First-principles data

## K2HfNbO6 (space group Fm-3m, #225), substitutional Cs impurity at the K site, 1/8 substitution
DFT (PBEsol) results
density of states N(E) averaged over approximately EF ± 0.4 eV: 0.530 states/eV per atom

## RhPd2Cu5 (space group I4/mmm, #139), neutral antisite Rh on the Pd sublattice, supercell of 32 atoms
HSE06 hybrid DFT results
density of states N(E) averaged over approximately EF ± 0.4 eV: 0.471 states/eV per atom

## TaPd9Ga2 (space group P4/mmm), Hg substituting for Ga, 1 in 8
r2SCAN+rVV10 results
density of states N(E) averaged over approximately EF ± 0.4 eV: 0.480 states/eV per atom

## Ba2HfTaO6 (space group Fm-3m, #225), substitutional K impurity at the Ba site, 1/8 substitution
DFT (PBEsol) results
density of states N(E) averaged over approximately EF ± 0.4 eV: 0.162 states/eV per atom

## V2W (space group P63/mmc), neutral V vacancy (site 1 of 2), 36-atom cell
DFT (PBEsol) results
density of states N(E) averaged over approximately EF ± 0.4 eV: 0.799 states/eV per atom

## Sc2CoSiGe (space group C2/m, #12), substitutional Zr impurity at the Sc site (6-fold site), 1/12 substitution
r2SCAN meta-GGA results
density of states N(E) averaged over approximately EF ± 0.4 eV: 0.596 states/eV per atom

## Ba2P (space group Cmce), S substituting for P, 1 in 8
SCAN+rVV10 results
density of states N(E) averaged over approximately EF ± 0.4 eV: 0.598 states/eV per atom

## Al3N2As (space group P3m1, #156)
MS-B86bl results
density of states N(E) averaged over approximately EF ± 0.4 eV: 0.104 states/eV per atom

## Mg3Au2Zn4 (space group C2/m, #12), substitutional Cd impurity at the Zn site (next to 2 Au, 6 Mg and 2 Zn), 1/16 substitution
DFT-LDA results
density of states N(E) averaged over approximately EF ± 0.4 eV: 0.257 states/eV per atom

## CaRuPb2O6 (space group P21/c), neutral O vacancy (site 1 of 3), 40-atom cell
r2SCAN meta-GGA results
density of states N(E) averaged over approximately EF ± 0.4 eV: 0.183 states/eV per atom
spin polarisation near the Fermi level: 74.88 %
net spin magnetisation per cell: 10 μ_B
largest local magnetic moment (spin contribution): 1.809 μ_B

## CrMnAl (space group I4mm, #107)
r2SCAN meta-GGA results
density of states N(E) averaged over approximately EF ± 0.4 eV: 0.589 states/eV per atom

## MgTiNi4 (space group F-43m, #216), substitutional Co impurity at the Ni site, 1/16 substitution
r2SCAN meta-GGA results
density of states N(E) averaged over approximately EF ± 0.4 eV: 0.815 states/eV per atom

## HfNb2Mo3 (space group P4/mmm, #123), substitutional Zr impurity at the Nb site, 1/8 substitution
r2SCAN+SOC results
density of states N(E) averaged over approximately EF ± 0.4 eV: 1.071 states/eV per atom

## Hf2NbC3 (space group P-3m1, #164)
r2SCAN meta-GGA results
density of states N(E) averaged over approximately EF ± 0.4 eV: 0.234 states/eV per atom

## MgTi2Pd9 (space group P4/mmm, #123), neutral antisite Mg on the Pd sublattice (site 4 of 4), supercell of 48 atoms
HSEsol results
density of states N(E) averaged over approximately EF ± 0.4 eV: 0.265 states/eV per atom

## La2IrGe3 (space group P6/mmm), Ba substituting for La (next to 12 Ge), 1 in 8
MVS results
density of states N(E) averaged over approximately EF ± 0.4 eV: 0.410 states/eV per atom

## Ta2PdSe6 (space group C2/m, #12), neutral antisite Ta on the Pd sublattice, supercell of 45 atoms
rVV10 results
density of states N(E) averaged over approximately EF ± 0.4 eV: 0.288 states/eV per atom

## Ba4Ca5 (space group I4/mmm, #139)
r2SCAN+D4 results
density of states N(E) averaged over approximately EF ± 0.4 eV: 1.445 states/eV per atom

## HfCoGe (space group P4/nmm, #129)
TPSS results
density of states N(E) averaged over approximately EF ± 0.4 eV: 0.664 states/eV per atom

## Ba2SrCa (space group F-43m, #216)
DFT (PBEsol) results
density of states N(E) averaged over approximately EF ± 0.4 eV: 1.408 states/eV per atom

## AlB2-type niobium diboride (space group P6/mmm, #191)
r2SCAN+SOC results
density of states N(E) averaged over approximately EF ± 0.4 eV: 0.306 states/eV per atom

## Co3CuAl2 (space group P4mm, #99)
HSE06 hybrid DFT results
remark: doubtful: the run may have ended in a false, metastable or unconverged electronic or spin state
density of states N(E) averaged over approximately EF ± 0.4 eV: 0.278 states/eV per atom
spin polarisation near the Fermi level: -29.43 %

## Zr4TiNbN6 (space group P3m1, #156)
DFT (PBEsol) results
density of states N(E) averaged over approximately EF ± 0.4 eV: 0.374 states/eV per atom

## Hf5Te4 (space group I4/m, #87), substitutional La impurity at the Hf site (13-fold site), 6.67% La substitution
r2SCAN+SOC results
density of states N(E) averaged over approximately EF ± 0.4 eV: 0.606 states/eV per atom